Q: What does DFT-r2SCAN give for a (101)-oriented surface of Au1 Ru1 Sc2 in P4/mmm, no. 123 (outermost layer a half-occupied layer of Ru, subsurface Sc)?
A: The isotropic part of the surface stress tensor (positive for tension) is 0.3 N/m.

Q: What does DFT-r2SCAN give for cubic SrVO3 in Pm-3m?
A: The distance between the nearest vanadium and oxygen atoms is 1.92 angstrom and the distance between the nearest strontium and oxygen atoms is 2.72 angstrom.

Q: What does r2SCAN+rVV10 with HSE06 band edges give for a Sm-on-Au antisite in Au3 Bi4 Sm3 in I-43d, no. 220?
A: The zero-phonon transition energy for electron capture by the q = +2 defect is 0.46 eV, the lattice reorganization energy λ (e⁻ capture, initial q = +2) is 0.11 eV, the avg. phonon energy (e⁻ capture at q = +2) is 10 meV, the Huang–Rhys factor S (lower bound, electron capture, q = +2) is 10.2, the classical barrier for electron capture by multiphonon emission at a center of charge +2 is 0.31 eV and the PL band maximum ħω_max for radiative capture of a CBM electron in charge state +2 is 0.36 eV.

Q: What does DFT-HSE06 give for a W vacancy defect in wurtzite-derived Zn₃WN₄ (remark: further charges may be stable)?
A: The transition level ε(-1/-2) measured from the VBM is 3.24 eV and the transition level ε(-1/-2) measured down from the CBM is 0.60 eV.